With r²SCAN, we obtain for an O atom (neighbours Ga at 1.84 Å (which has 4 O), Zn at 2.02 Å (4 O), In at 2.09 Å (6 O)) in low-density amorphous structure of InGaZnO4 at 4.75 grams per cubic centimetre (pristine structure from quench run 3) (remark: not checked against measurements; a learned potential made the glass) an O 1s XPS binding energy shift (initial-state approximation) referenced to the mean of all O sites in the defect-free film of -0.16 eV.